Calculated properties

Crystal, Space group, System, Theory, Remark, Result
"AlN(10-10), with one NH2 on each top Al and one H on each top N", -, "band of the N-C stretch of CH3 bonded to N (mixed with the C-C stretch of CH3 bonded to C; the 3rd highest in wavenumber of 3 such; 2 modes per cell) at the reacting site after the step N-H* + Hf(NEtMe)4 → N-Hf(NEtMe)3* + HNEtMe, 0.9 nm² cell", r2SCAN+rVV10, noisy force constants; the product may have lower forms, Cartesian interatomic force constant along the bond 18.7 eV/Å²; relative weight of the specified vibration in the band 47 %
Si₃N₄/Al₀.₂₅Ga₀.₇₅N system (polar Al₀.₂₅Ga₀.₇₅N orientations), -, added Se atom (bonded to 2 Si at 2.29 Å and 1 Al at 2.38 Å; 1.4 Å into the amorphous Si3N4 from the interface at the metal face (0001) of Al0.25Ga0.75N) at an N dangling bond (backed by two Si and one Al) with Se in place of the N (charge +1; spin moment 1 μB; 1.4 Å into the amorphous Si3N4 from the interface at the metal face (0001) of Al0.25Ga0.75N) in a stack, r2SCAN ΔSCF on HSE06 geometries, atoms' shifts narrowly missed their lab check; one small model of the interface; the mean of any spin-split line; its carriers may lie in a trap of the stack's own, "Se 3d binding energy relative to gas-phase H₂Se (solid referenced to the Al₀.₂₅Ga₀.₇₅N valence band maximum, gas to the vacuum level) -9.14 eV"
hafnon (hafnium orthosilicate), -, "Ti–B complex (TiHf–BSi), charge -1, atom: B with 4 O at 1.48 to 1.52 Å, part of the defect", PBEsol ΔSCF on r2SCAN geometries, "such values missed their lab check, which had only other elements", B 1s core-level binding energy shift relative to substitutional B on the Si site in charge state -1 0.09 eV
amorphous In-Zn oxide (In:Zn = 2:1), -, "O atom (bonded to 4 In; 2.93 Å from the defect) at an O vacancy (charge 0; the missing O was bonded to 3 In and 1 Zn; nearest metals In at 2.0 Å, In at 2.1 Å, In at 2.5 Å, Zn at 2.8 Å and In at 3.0 Å)", r2SCAN, not checked against measurements; a learned potential made the glass; it may ionize in a larger cell; with the core hole its sign may differ, initial-state O 1s core-level shift (CLS) from the mean O binding energy in the defect-free film 0.15 eV; initial-state ΔBE(O 1s) vs. the same atom without the defect 0.32 eV
the aqueous half-reaction [Sn(HPO4)(OH)3(H2O)2]⁻ + 2 H⁺ + 2 e⁻ ⇌ [Sn(HPO4)(OH)(H2O)]⁻ + 3 H2O, -, "ligand, in any protonation state: phosphate", r2SCAN-D4/SMD//B3LYP-D4 with 12 explicit outer waters, the method's mean absolute error on like measurements is 0.30 V, standard half-cell reduction potential versus SHE 0.00 V
a-GaZnO (Ga:Zn = 1:5), -, "Ga atom (bonded to 4 O; 3.11 Å from the defect) at an O vacancy with one H 2.3 Å away (charge -1; as H on metal; the missing O was bonded to 1 Ga and 3 Zn; the metals nearest to the vacant site are Zn at 1.3 Å, Ga at 1.5 Å, Zn at 2.0 Å, Zn at 2.4 Å and Zn at 3.5 Å)", LAK on r2SCAN geometries, "such values missed their lab check; a learned potential made the glass; metals trap two of the electrons, and in HSE06 such forms are almost never as stable as charge +1", ⁷¹Ga quadrupolar coupling constant C_Q -17.4 MHz
an O vacancy holding one H in amorphous In-Si oxide (In:Si = 14:1), -, -, DD-PBE0, "a learned potential made the glass; not checked against measurements; some of its traps are shallow in r2SCAN, and may ionise in a larger cell; leaves out sites that trap nothing; at some sites another trap is over 1 eV lower", "standard deviation of the (+1/-1) charge transition level over sites 0.39 eV; standard deviation of the (+1/-1) charge transition level over sites, after any downhill hop in each charge state 0.45 eV"
a-GaZnO (Ga:Zn = 1:1), -, "O atom (bonded to 1 Ga and 2 Zn; 3.50 Å from the defect) at an O vacancy (charge +2; the missing O was bonded to 1 Ga and 3 Zn; nearest metals Ga at 2.1 Å, Zn at 2.2 Å, Zn at 2.3 Å, Zn at 2.4 Å and Zn at 3.7 Å)", r2SCAN, "not checked against measurements; a learned potential made the glass; without the cell's charged background, about 0.2 eV higher per unit of positive charge; with the core hole its sign may differ", initial-state O 1s core-level shift (CLS) from the mean O binding energy in the defect-free film -0.24 eV; initial-state ΔBE(O 1s) vs. the same atom without the defect 0.25 eV
a-InZnO (In:Zn = 1:3), -, "O atom (of a hydroxyl; neighbours Zn at 2.02 Å (which has 4 O), Zn at 2.06 Å (4 O), In at 2.20 Å (5 O); H at 0.990 Å; 0.99 Å from the defect) at interstitial H (charge +1; as a hydroxyl; nearest metals Zn at 2.4 Å, Zn at 2.4 Å, Zn at 2.6 Å, Zn at 2.6 Å and In at 2.6 Å)", r2SCAN, such values missed their lab check; a learned potential made the glass, C_Q (e²qQ/h) of ¹⁷O -4.82 MHz; electric-field-gradient (EFG) asymmetry η 0.81
"dried amorphous SiO2, with strained, exposed Si and 1.4 free OH per nm²", -, "reaction O-H* + WF6 → O-WF5* + HF (first ligand exchange), 1.45 nm² supercell", RPBE//r2SCAN+rVV10, "r2SCAN+rVV10 missed its lab check on barriers; may bind too strongly, as part of the slab is held; one patch of a glass that a learned potential made", activation energy Ea measured from the adsorbed state 0.95 eV; effective barrier with desorption included (largest climb from any state to a later one along the reaction path) 1.32 eV
amorphous In-Ga-Zn-O (In:Ga:Zn = 1:3:6), -, "O atom (bonded to 1 Ga and 3 Zn; 2.99 Å from the defect) at interstitial H (charge -1; as a hydroxyl; nearest metals Zn at 2.3 Å, Zn at 2.5 Å, Ga at 2.6 Å, Ga at 2.6 Å and Zn at 2.7 Å)", r2SCAN, "not checked against measurements; a learned potential made the glass; it may ionize in a larger cell; metals trap two of the electrons, and in HSE06 such forms are almost never as stable as charge +1; without the cell's charged background, about 0.2 eV higher per unit of positive charge; with the core hole its sign may differ", initial-state O 1s core-level shift (CLS) from the mean O binding energy in the defect-free film 0.14 eV; initial-state ΔBE(O 1s) vs. the same atom without the defect -0.14 eV
the reaction RuOF4* → RuF4* + O* on Ru(0001) precovered with 23.6 B per nm², -, 1.02 nm² cell, r2SCAN+rVV10//rev-vdW-DF2, "the same calculation in rev-vdW-DF2 missed its lab check on clean surfaces' barriers; it may split as it lands; the layer has a lower arrangement that the search missed; the surface itself rearranges; the layer rearranges into a higher form than its reference, and a lower one may exist; the search may have missed a lower arrangement of the layer; further bonds break past the saddle", Ea from the adsorbed reactant 0.26 eV
the reaction SiH3Cl* → SiH3* + Cl* on Si-terminated IrSi(011) (axes b < a < c) precovered with 4.4 PF3 per nm², -, 1.57 nm² cell, rev-vdW-DF2, not checked against measurements; an adsorbed state may be short-lived, ΔEr (each adsorbed species calculated separately) -0.60 eV
ordered Mg₀.₅Zn₀.₅Se, P4̄m2, "Fe-on-Zn substitution (FeZn), ordered phase of the alloy", r2SCAN+rVV10 with HSE06 band edges, such peaks were too low in GaN; this method missed its lab check on levels, PL band maximum ħω_max for radiative capture of a CBM electron in charge state +1 1.62 eV
a-InZnO (In:Zn = 1:5), -, "O atom (bonded to 4 Zn; 3.76 Å from the defect) at an O vacancy holding two H (charge +2; as one H on metal and a hydroxyl; the missing O was bonded to 4 Zn; nearest metals Zn at 1.9 Å, Zn at 2.0 Å, Zn at 2.2 Å, Zn at 2.4 Å and Zn at 2.7 Å)", HSE06 on r2SCAN geometries, such values missed their lab check; a learned potential made the glass, C_Q (e²qQ/h) of ¹⁷O -2.47 MHz
ordered Mg₀.₇₅Cd₀.₂₅Te, P4̄3m, "Fe-on-Cd substitution (FeCd), ordered phase of the alloy", DD-RSH-CAM, this method missed its lab check, q_max (stable charge states) 1 e; lowest value of q among the stable charge states 0.00 e
gaseous Ta(SiH3)(CO)4, -, -, ωB97X-D3(BJ), -, net dipole moment 3.43 D
"first transition state in the aqueous cleavage of the Si-C bond of SiF3-CH2F (a cluster model of a low-k film, as made or after a plasma) by water", -, "3 further explicit waters, in pure water, associative path; at this point: Si-O forms and H transfer", B3LYP-D4/C-PCM, -, silicon–carbon separation along the bond to the leaving group 1.869 Å; imag. freq. (abs. value) 86 1/cm; length of the forming Si–O bond 2.552 Å; ∠(incoming group···central atom–leaving group) 177 deg
amorphous In-Ga-Zn oxide (In:Ga:Zn = 3:1:1), -, "Ga atom (bonded to 4 O at 1.82 to 1.86 Å), defect-free, quenched sample 6", HSE06 on r2SCAN geometries, such values missed their lab check; a learned potential made the glass, ⁷¹Ga quadrupolar coupling constant C_Q 19.1 MHz
single In atom adsorbed on monolayer 1T-ZrS₂, -, -, PBEsol, the same calculation in r2SCAN+rVV10 missed its lab check on metal adatoms, Eb of the adatom relative to the free atom (negative = bound) -2.722 eV
"reaction Si(OH)₃-OTi(OH)₃ + HF₂⁻ (aqueous Si–O cleavage, Ti silicate cluster model)", -, "1 M etchant, 3 more waters treated explicitly, associative channel", LC-ωPBE-D3(BJ)/SMD//B3LYP-D4, "this method missed its lab check; the change with temperature is unreliable; the metal has fewer neighbors than in many solids, so may react far more easily than its film; the metal may hold too few waters; forms with a further bridge, which can be much lower, were left out", log10(k_Eyring/s⁻¹) per bond at 80 °C with 1 mol/L etchant 5.9
reaction Ru(Me-amd)2(CO)2(g) + 6 AlH3(N(CH3)3)(g) → RuAl6(s) + 6 N(CH3)3(g) + 4 HCN(g) + 2 CO(g) + 8 H2(g) + 4 CH4(g), -, "Me-amd: N,N'-dimethylacetamidinate", ωB97M(2) with measured sublimation enthalpies and rev-vdW-DF2's formation energy of the solid, the same calculation in ωB97M-V missed its lab check, ΔH_rxn(298 K) 2.00 eV
zinc-blende Si₀.₅Ge₀.₅, -, "Au-on-Si substitution (AuSi), an ordered alloy, charge +1, spin 1, about C1 symmetry, nucleus: Au with 4 Ge at 2.49 to 2.53 Å, part of the defect and with the most spin", r2SCAN on HSE06 geometries, the ground state is unsure, local spin population from Voronoi analysis 0.305 electrons
sinoite (disilicon dinitride oxide), -, "vanadium-on-Si substitution, charge -1, spin 1, about C1 symmetry, nucleus: V with 1 O at 1.81 Å and 3 N at 1.92 to 1.95 Å, part of the defect and with the most spin", r2SCAN on HSE06 geometries, "transition-metal guests' couplings missed their lab check; the orbital term is left out, and may be large", A_iso(⁵¹V) -61.0 MHz; ⁵¹V anisotropic hyperfine coupling constant b (A∥ = A_iso + 2b) -26.7 MHz
reactant complex of the gas-phase ligand exchange Co(tmeda)Cl2 + Zn(C2H5)2 → Co(tmeda)(C2H5)Cl + Zn(C2H5)Cl, -, quartet; tmeda: tetramethylethylenediamine, r2SCAN-D4//ωB97X-D3(BJ), not checked against measurements, "H(298 K) − ΣH(free reactants, 298 K) -47.5 kJ/mol"
4H-silicon carbide, -, "Au-on-Si substitution (AuSi), 4H polytype, charge +1, spin 1, on the hexagonal site of Si, about Cs symmetry, nucleus: Si with 4 C at 1.86 to 1.88 Å, 1.86 Å from the atom with the most spin, mean of 2 alike", PBEsol on HSE06 geometries, the ground state is unsure, local spin population from Voronoi analysis 0.012 electrons
Ta substituting for Si at the (211) twin boundary in C11b MoSi2, -, "substituting on the most open Si site, one solute atom per 0.85 nm²", r2SCAN, not checked against measurements, E_seg vs. substitutional solute in bulk MoSi₂ (E_seg < 0: segregation favored) -2.73 eV
stibnite antimony sulfide, -, "Ca-on-Sb substitution (CaSb), 4c Wyckoff site, 6 S neighbors at an average of 2.84 Å, chemical potentials referenced to the elemental phases (Δμi = 0)", HSE06, a lower state may be missing; not checked against measurements, defect formation energy with EF halfway between the VBM and CBM -3.88 eV; preferred defect charge q with the electron chemical potential at mid-gap -1 e; ΔEf(q = +1) with the Fermi energy at the VBM -4.03 eV; ΔEf(q = -1) with the Fermi energy at the VBM -2.96 eV
SrTiO₃ in the cubic Pm-3m structure with 12.5% of the Ti atoms replaced by Ta (2.1×10²¹ cm⁻³), -, "neutral dopants arranged periodically, fixed undoped r2SCAN cell, without spin-orbit interaction", LAK on r2SCAN geometries, the same calculation in HSE06 missed its lab check; forms that distort the whole host were lower, calculated band gap change of the undoped host at the same electron concentration in a jellium background 0.181 eV; conductivity effective mass of the undoped host with an equal electron concentration in jellium 0.824 m_0; unscreened free-carrier plasma energy of the undoped crystal with as many electrons and a uniform neutralising background 1.87 eV
H interstitial defect in amorphous Ga₂O₃, -, "structure 3, 180 atoms per cell", DD-PBE0 + transition-state theory with r2SCAN prefactors, "a learned potential made the glass; the activation energy is too high, to judge by measurements", "log₁₀(D / cm² s⁻¹) at 100 °C for EF = E_CBM, including trapping at q = -1 -24.1; log₁₀(D / cm² s⁻¹) at 200 °C for EF = E_CBM, including trapping at q = -1 -19.4; log₁₀(D / cm² s⁻¹) at 300 °C for EF = E_CBM, including trapping at q = -1 -16.3; log₁₀(D / cm² s⁻¹) at 400 °C for EF = E_CBM, including trapping at q = -1 -14.1"
an extra Sn atom in amorphous HfO2, -, "charge 0, mean over cells' lowest sites", r2SCAN, a learned potential made the glass, QB(Sn) 0.50 e; net magnetic moment (spin) 0.0 μ_B
the gas-phase abstraction Ru(C2H5)Cp(CO)2 + O → Ru(CH3CH)Cp(CO)2 + OH, -, -, ωB97X-D3(BJ), -, "ΔrS(298 K, 1 bar) 36.5 J/(mol K); reaction zero-point energy change ΔE_ZPE -15.7 kJ/mol"